Computed values

r²SCAN run on CsGeI₂Br in Pmmm, (001)-plane biaxial strain: +2% (remark: without LO-TO splitting) finished: maximum zone-center phonon frequency (no LO-TO splitting) = 134 1/cm
LDA run on Ta-Ir-Ni compound TaIrNi in Pnma finished: density of electronic states g(E) within roughly 0.4 eV on either side of the Fermi level = 0.775 states/eV per atom
PET-MAD-S 1.6 (machine-learned potential) run on Cd6S5Se in P3m1 finished: C44 = 13.02 GPa, VRH Poisson's ratio = 0.381, longitudinal sound velocity vl (polycrystalline) = 4.031 km s⁻¹, transverse wave speed cT in a polycrystalline solid = 1.768 km s⁻¹, elastic-constant Debye temperature TD = 200.9 K
LDA run on CuInAsCl in I2₁2₁2₁, (100)-plane biaxial strain: -1% finished: strain energy = 0.700 meV/atom, half-trace of the in-plane stress tensor (compression negative) = -0.483 GPa
PET-OMat-S (machine-learned potential) run on Ta₅Ge₃ (tantalum germanide) in I4/mcm, (001)-plane biaxial strain: +1.5% finished: atomic volume = 17.1 Å^3/atom
PBEsol run on Ir-Co-Cu-Al compound Ir₄CoCu₄Al₇ in Cmm2, (100)-plane biaxial strain: -2.25% finished: density of electronic states g(E) within roughly 0.4 eV on either side of the Fermi level = 0.426 states/eV per atom, spin polarisation near the Fermi level = -38.28 %, maximum local spin moment = 1.559 Bohr magnetons
PBE run on YInAlN3 in P21, +3.6% shear strain between [100] and [010] finished: strain energy = 3.877 meV/atom, shear stress σs = 2.355 GPa
PBE+U run on VNbO₄ (vanadium niobium oxide) in P-42₁m, FM state finished: maximum local spin moment = 1.799 Bohr magnetons